First-principles data

With MN15-L, we obtain for BiI6MgNa (P312) an orientationally averaged effective hole mass (harmonic average) of 1.210 m0.
With DFT-r2SCAN, we obtain for Cu3Te2 (Cmcm) a density of states N(E) averaged over approximately EF ± 0.2 eV of 0.487 states/eV per atom.